First-principles data

Formula	System	Theory	Remark	Result
Na–Al pair (neutral atoms, isolated)	zero of energy at infinitely separated atoms, lowest electronic state obtained	scalar-relativistic PBE0	not checked against measurements	interatomic potential energy U(r) at r = 0.1 Å 10695.5 eV; interatomic potential energy U(r) at r = 0.125 Å 7512.9 eV; interatomic potential energy U(r) at r = 0.15 Å 5555.8 eV; interatomic potential energy U(r) at r = 0.2 Å 3321.1 eV; interatomic potential energy U(r) at r = 0.25 Å 2108.8 eV; interatomic potential energy U(r) at r = 0.3 Å 1396.2 eV
an isolated pair of neutral Au and Pb atoms	lowest electronic state found, relative to the separate atoms	scalar-relativistic PBE0	not checked against measurements; lacks spin-orbit coupling, which matters here	interatomic potential energy U(r) at r = 1.2 Å 168.1 eV; interatomic potential energy U(r) at r = 1.3 Å 109.9 eV; interatomic potential energy U(r) at r = 1.4 Å 71.15 eV; interatomic potential energy U(r) at r = 1.5 Å 45.90 eV; interatomic potential energy U(r) at r = 1.6 Å 28.78 eV; interatomic potential energy U(r) at r = 1.8 Å 10.16 eV